{"compound": "Cu at the Σ11 (113)[1-10] symmetric tilt grain boundary in fcc Rh", "system": "replacing Rh, 8.35 solute atoms per nm²", "method": "r2SCAN", "shortest Cu-Rh distance [Å]": 2.48, "shortest Cu-Cu distance [Å]": 2.69, "Bader charge of the Cu solute [e]": 0.21, "expansion normal to the boundary, relative to the clean one [Å]": -0.11}